fluorine substituting for oxygen in amorphous indium gallium zinc oxide (In:Ga:Zn = 2:1:3) (where the host O atom was bonded to Zn at 2.16 Å and to In at 2.05, 2.28 and 2.29 Å) was studied in r²SCAN (remark: a learned potential made the glass; not checked against measurements; one site in one model), where its Fermi level, counted upwards from the conduction band minimum, at which the ion takes two electrons and parts into a neutral O vacancy and a distant ion (charge +1) equals 0.92 eV.
Within r²SCAN, F on O's site in amorphous In-Ga-Zn oxide (In:Ga:Zn = 5:1:3) (at an O site originally bonded to Ga at 1.85 Å, Zn at 1.94 Å, Zn at 1.95 Å) (remark: a learned potential made the glass; not checked against measurements; one site in one model; a lower form exists) is found to have a Fermi level, counted upwards from the conduction band minimum, at which the ion takes two electrons and parts into a neutral O vacancy and a distant ion (charge +1) of 1.16 eV.
fluorine substituting for oxygen in amorphous indium gallium zinc oxide (In:Ga:Zn = 1:3:6) (O site with Ga–O = 1.83 Å and Zn–O = 1.94, 1.94, 2.40 Å before defect formation) was studied in r²SCAN (remark: a learned potential made the glass; not checked against measurements; one site in one model), where its Fermi level, counted upwards from the conduction band minimum, at which the ion takes two electrons and parts into a neutral O vacancy and a distant ion (charge +1) equals 0.59 eV.
fluorine substituting for oxygen in amorphous indium gallium zinc oxide (In:Ga:Zn = 4:2:3) (oxygen site, original nearest neighbors: Ga 1.85 Å, In 2.09 Å, In 2.14 Å) was studied in HSE06 (relaxed in HSE06) (remark: a learned potential made the glass; not checked against measurements; one site in one model), where its Fermi level, counted upwards from the conduction band minimum, at which the ion takes two electrons and parts into a neutral O vacancy and a distant ion (charge +1) equals 0.80 eV.
Within DD-PBE0, Cl on O's site in amorphous In-Ga-Zn oxide (In:Ga:Zn = 1:1:2) (at an O site originally bonded to Zn at 1.98 Å, In at 2.11 Å, Zn at 2.13 Å, In at 2.21 Å) (remark: a learned potential made the glass; not checked against measurements; one site in one model; includes a lasting rearrangement of the glass) is found to have a Fermi level, counted upwards from the conduction band minimum, at which the ion takes two electrons and parts into a neutral O vacancy and a distant ion (charge +1) of 0.08 eV.
Within HSE06, F_O in a-InGaZnO4 (O site with Zn–O = 1.97 Å and In–O = 2.06, 2.20, 2.21 Å before defect formation) (remark: a learned potential made the glass; not checked against measurements; one site in one model) is found to have a Fermi level, counted upwards from the conduction band minimum, at which the ion takes two electrons and parts into a neutral O vacancy and a distant ion (charge +1) of 0.01 eV.
Cl on O's site in amorphous Ga2O3 (at an O site originally bonded to Ga at 1.90 Å, Ga at 1.90 Å, Ga at 1.98 Å) was studied in DD-PBE0 (remark: a learned potential made the glass; not checked against measurements; one site in one model), where its Fermi level, counted upwards from the conduction band minimum, at which the ion takes two electrons and parts into a neutral O vacancy and a distant ion (charge +1) equals -0.74 eV.
Within HSE06 (relaxed in HSE06), fluorine substituting for oxygen in amorphous indium zinc oxide with In:Zn = 1:3 (local environment of the original O: three Zn–O bonds (1.93, 1.96, 2.19 Å), one In–O bond (2.17 Å)) (remark: a learned potential made the glass; not checked against measurements; one site in one model) is found to have a Fermi level, counted upwards from the conduction band minimum, at which the ion takes two electrons and parts into a neutral O vacancy and a distant ion (charge +1) of 1.01 eV.
Within DD-PBE0, chlorine substituting for oxygen in amorphous indium gallium zinc oxide (In:Ga:Zn = 1:1:4) (at an O position whose bonds measured 1.97 and 1.97 Å to Zn and 2.08 and 2.48 Å to In before the defect was created) (remark: a learned potential made the glass; not checked against measurements; one site in one model; includes a lasting rearrangement of the glass) is found to have a Fermi level, counted upwards from the conduction band minimum, at which the ion takes two electrons and parts into a neutral O vacancy and a distant ion (charge +1) of -0.04 eV.
Within DD-PBE0, chlorine substituting for oxygen in amorphous gallium zinc oxide with Ga:Zn = 1:1 (at the oxygen site bound to gallium at 1.83 and 1.84 Å and to zinc at 1.98 Å before defect formation) (remark: a learned potential made the glass; not checked against measurements; one site in one model; includes a lasting rearrangement of the glass) is found to have a Fermi level, counted upwards from the conduction band minimum, at which the ion takes two electrons and parts into a neutral O vacancy and a distant ion (charge +1) of -0.52 eV.
Within r²SCAN, F on O's site in amorphous Ga-Zn oxide (Ga:Zn = 1:5) (at an O site originally bonded to Zn at 1.82 Å, Zn at 2.05 Å, Zn at 2.12 Å, Zn at 2.18 Å) (remark: a learned potential made the glass; not checked against measurements; one site in one model) is found to have a Fermi level, counted upwards from the conduction band minimum, at which the ion takes two electrons and parts into a neutral O vacancy and a distant ion (charge +1) of 0.41 eV.
Within DD-PBE0, chlorine substituting for oxygen in amorphous indium gallium zinc oxide (In:Ga:Zn = 1:2:1) (O site, original bond lengths 1.99 Å (Zn), 2.16 Å (In), 2.18 Å (Ga), 2.23 Å (In)) (remark: a learned potential made the glass; not checked against measurements; one site in one model; may include the glass's own relaxation) is found to have a Fermi level, counted upwards from the conduction band minimum, at which the ion takes two electrons and parts into a neutral O vacancy and a distant ion (charge +1) of -0.55 eV.